First-principles data

PET-OMAD-S (machine-learned potential) predicts that beta-Si3N4 (space group P63/m) (started as P63) has an energy per atom referenced to the P63/m structure of 0.00 meV/atom.